PBE+D3(BJ) gives trigonal Hf5S2Se8 [P-3m1] (+3% biaxial strain in the (0001) plane, other dimensions held) a mean biaxial stress (tension positive) of 4.008 GPa.

DFT (PBE) gives rhombohedral Ge3N8Si3 [R3] (+1% biaxial strain in the (0001) plane, other dimensions held) a mean biaxial stress (tension positive) of 5.244 GPa.

WC gives zinc-blende ZnSe [F-43m] (+1% biaxial strain in the (111) plane) (remark: doubtful) a mean biaxial stress (tension positive) of 1.210 GPa.

DFT (PBEsol) predicts that hexagonal RbMgF3 [P63/mmc] (+2.4% biaxial strain in the (0001) plane, other dimensions held) has a mean biaxial stress (tension positive) of 3.055 GPa.

DFT (PBE) predicts that monoclinic Au7Cu3 [C2] (+1.5% biaxial strain in the (100) plane) has a mean biaxial stress (tension positive) of 1.397 GPa.

PBE+D3(BJ) gives hcp Cu [P63/mmc] (-1.6% biaxial strain in the (0001) plane) (remark: doubtful) a mean biaxial stress (tension positive) of -5.852 GPa.

rev-vdW-DF2 gives WMo3Te8 [Imm2] (+3% biaxial strain in the (010) plane, other dimensions held) a mean biaxial stress (tension positive) of 4.174 GPa.

DFT (PBE) predicts that hexagonal Ag5Sr2Zn5 [P6mm] (+1.5% biaxial strain in the (0001) plane, other dimensions held) has a mean biaxial stress (tension positive) of 1.788 GPa.

DFT (PBE) predicts that trigonal LuO3Sc [P3m1] (+2.4% biaxial strain in the (0001) plane) has a mean biaxial stress (tension positive) of 6.522 GPa.

DFT (PBEsol) gives GeSi3 [R3m] (+2.4% biaxial strain in the (0001) plane) a mean biaxial stress (tension positive) of 4.519 GPa.

DFT (PBEsol) predicts that β-Ge3N4 [P63/m] (-1.2% biaxial strain in the (0001) plane) has a mean biaxial stress (tension positive) of -4.994 GPa.

DFT (PBEsol) gives monoclinic CoCuN4Sr4 [C2/m] (-0.5% biaxial strain in the (001) plane) (remark: doubtful) a mean biaxial stress (tension positive) of -0.773 GPa.

EAM (force field) predicts that tetragonal Co2PdPt [P4mm] (-3.6% biaxial strain in the (110) plane) has a mean biaxial stress (tension positive) of -8.520 GPa.

DFT (PBEsol) predicts that trigonal AgCoCu [P3m1] (-4.5% biaxial strain in the (0001) plane, other dimensions held) (remark: doubtful) has a mean biaxial stress (tension positive) of -25.52 GPa.

rev-vdW-DF2 predicts that orthorhombic Mo3S2Te6V [Pmm2] (-1.5% biaxial strain in the (010) plane) has a mean biaxial stress (tension positive) of -2.210 GPa.

DFT (PBE) gives anatase HfO2 [I41/amd] (-3% biaxial strain in the (001) plane) a mean biaxial stress (tension positive) of -8.464 GPa.

DFT (PBEsol) predicts that orthorhombic O6Pb2TiZr [Pmm2] (+3% biaxial strain in the (001) plane) has a mean biaxial stress (tension positive) of 2.926 GPa.

DFT (PBEsol) gives CdHfAs2O8 [I-4m2] (-2.4% biaxial strain in the (001) plane) a mean biaxial stress (tension positive) of -6.850 GPa.

PBE+D3(BJ) gives monoclinic CdPTe3 [C2/m] (-3% biaxial strain in the (001) plane) a mean biaxial stress (tension positive) of -2.489 GPa.

DFT (PBEsol) predicts that ScInO3 [R3c] (+2.4% biaxial strain in the (0001) plane) has a mean biaxial stress (tension positive) of 7.556 GPa.

r2SCAN meta-GGA gives AuCu3-type ThSn3 [Pm-3m] (-3% biaxial strain in the (001) plane) a mean biaxial stress (tension positive) of -2.490 GPa.

rVV10 predicts that rhombohedral Al4CuNi3 [R-3m] (+2% biaxial strain in the (0001) plane) (remark: doubtful) has a mean biaxial stress (tension positive) of 6.170 GPa.

DFT (PBEsol) predicts that tetragonal RhY2Zn [P4/mmm] (+3% biaxial strain in the (001) plane) has a mean biaxial stress (tension positive) of 3.660 GPa.

DFT (PBEsol) predicts that monoclinic AuCu3Sn4 [C2/m] (-2.25% biaxial strain in the (001) plane, other dimensions held) (remark: doubtful) has a mean biaxial stress (tension positive) of -5.567 GPa.